Calculated properties

According to PBEsol+DMFT, Ag7Mn [I4/mmm] has a largest lasting moment of a d shell in the paramagnet of 3.854 μB and a largest instantaneous moment of a d shell of 3.914 μB.
At the PBEsol+DMFT level, Ga2CoIr [P4/mmm] shows a largest lasting moment of a d shell in the paramagnet of 0.272 μB, a largest instantaneous moment of a d shell of 1.388 μB and a mass enhancement of the quasiparticles of 1.478.
At the PBEsol+DMFT level, Fe4PtNi [P6/mmm] (+2% biaxial strain in the (0001) plane, other dimensions held) shows a largest lasting moment of a d shell in the paramagnet of 1.941 μB and a largest instantaneous moment of a d shell of 2.445 μB.
According to PBEsol+DMFT, Mo2Ru [I4/mmm] has a largest lasting moment of a d shell in the paramagnet of 0.197 μB, a largest instantaneous moment of a d shell of 1.753 μB and a mass enhancement of the quasiparticles of 1.184.